Formula & System & Theory & Remark & Thermodynamic charge-state transition energy (+4/+3) measured from the valence band top of amorphous In₃GaZn₂O₈ [eV] \\
\hline
oxygen vacancy with incorporated nitrogen near the interface between amorphous HfO₂ and the amorphous In₃GaZn₂O₈ beneath it & 0.5 Å into the a-In₃GaZn₂O₈ from interface 2 & HISS & one site in one model; a metastable level in HSE06; the glass itself may hold the carrier; includes a wider rearrangement of the stack; the same calculation in HSE06 missed its lab check & 2.36 \\